formula  symmetry  theory  volume per atom [Å3/atom]
IrNi₉Zr₂  P4̄m2  r2SCAN  12.4
ScCuSn  P63mc  r2SCAN  19.1
Be₉Cu₂Fe₄Si₃  C2  r2SCAN  9.4
BaFe2O2Se2  C2/m  r2SCAN  22.5